SrNi2Sb2 [P4/nmm], neutral Sr vacancy, 30-atom cell, from the pure elements
functional: r2SCAN+rVV10
remark: doubtful: it includes the strain energy of another functional's geometry
formation energy: 3.81 eV

InGa3P2As2 [R3m], neutral Ga-on-P antisite (site 3 of 4), 48-atom cell, from the pure elements
functional: BLYP
remark: doubtful: it includes the strain energy of another functional's geometry
formation energy: 2.25 eV

Cu₁₁Sb₃ [Pm], V_Sb⁰ defect (site 1 of 3), 28-atom cell, Cu-rich
functional: DFT (PBEsol)
formation energy: 1.68 eV

IrRhCuSi [F4̄3m], V_Si⁰ defect, 32-atom cell, from the pure elements
functional: r2SCAN meta-GGA
formation energy: 3.86 eV

Ca₅InGa₂ [Fmmm], Inᵢ⁰ defect, 32-atom cell, from the pure elements
functional: r2SCAN+SOC
formation energy: 0.45 eV

NbAuAl [P6̄m2], V_Nb⁰ defect, 36-atom cell, from the pure elements
functional: MACE-MPA-0 (machine-learned potential)
formation energy: 1.06 eV

Na₂CdGeO₄ [I4̄], V_Ge⁰ defect, 40-atom cell, from the pure elements
functional: r2SCAN+D3(BJ)
formation energy: 11.33 eV

Na₃Ca₃AlP₄ [P6₃mc], Pᵢ⁰ defect, 44-atom cell, from the pure elements
functional: MACE-MPA-0 (machine-learned potential)
formation energy: 0.77 eV

Ta₃MoSi₂ [Fmm2], Hᵢ⁰ defect, 36-atom cell, from the pure elements
functional: r2SCAN+SOC
remark: doubtful: it includes the strain energy of another functional's geometry
formation energy: -0.21 eV

Hf₃CrAl₂C₂ [P3m1], Nᵢ⁰ defect, 32-atom cell, from the pure elements
functional: r2SCAN+rVV10
formation energy: -1.88 eV

Cd5ZnS3Se3 [Pm], neutral Cd interstitial, 24-atom cell, from the pure elements
functional: DFT (PBEsol)
formation energy: 2.39 eV

SnHf₂MoS₈ [C2/m], V_S⁰ defect (next to 2 Hf and 1 Mo), 24-atom cell, from the pure elements
functional: r2SCAN-L
remark: doubtful: it includes the strain energy of another functional's geometry
formation energy: 1.98 eV